Calculated properties

Q: What does HSE06 on r²SCAN+rVV10 geometries give for a free-standing (010) film of 6 cation layers cut from polar orthorhombic (Pca21) HfO2 (polar axis c, with 1 HF taken up on each face per 26 Å² cell) (remark: not checked against measurements; the bare film is only metastable; sensitive to the arrangement of H)?
A: The ΔIP vs. bare film (bulk VBM reference, mean of both surfaces) is 0.51 eV.

Q: What does r²SCAN+rVV10 give for a free-standing (110) film of 6 cation layers cut from tetragonal (P42/nmc) ZrO2 (indexed on a 3.6 × 3.6 × 5.2 Å cell, with 4 H2O taken up on each face per 26 Å² cell) (remark: not checked against measurements; the bare film is only metastable; some molecules are loosely bound and turn easily; sensitive to the arrangement of H)?
A: The ΔIP vs. bare film (bulk VBM reference, mean of both surfaces) is -1.38 eV.

Task: estimate the r²SCAN+rVV10 result for an isolated slab with 5 metal-atom layers built from bulk P42/nmc Hf0.5Zr0.5O2 in the (101) orientation (cations ordered in alternating Hf and Zr planes, 3 H2O added to each face of the 45 Å² surface cell, Miller indices for a 3.6 × 3.6 × 5.2 Å cell) (remark: not checked against measurements; the bare film is only metastable; it may have no barrier to the lower form; sensitive to the arrangement of H; only metastable).
Answer: ΔIP vs. bare film (bulk VBM reference, mean of both surfaces) -1.16 eV